Simulation summary

With r2SCAN+rVV10, we obtain for RbBaTaS4 (P21/m, No. 11) a quadrupole coupling size (Ba) of 32.2 MHz, a highest NQR line (Ba) of 18.3 MHz, a field gradient Vzz (Ta) of -10.1 ×10²¹ V/m², a field gradient's asymmetry (Ta) of 0.23, a quadrupole coupling size (Ta) of 772 MHz and a highest NQR line (Ta) of 165 MHz.
With DFT (r2SCAN), we obtain for La2Au4Zn5 (Fmmm, No. 69) an electrons per atom (filled shells, La 5d) of 2.5, a band centre from the Fermi level (filled shells, La 5d) of -2.58 eV, an electrons per atom (filled shells, La 4f) of 0.2, a band centre from the Fermi level (filled shells, La 4f) of -2.12 eV, an electrons per atom (filled shells, Au 5d) of 9.7 and a band centre from the Fermi level (filled shells, Au 5d) of -5.06 eV.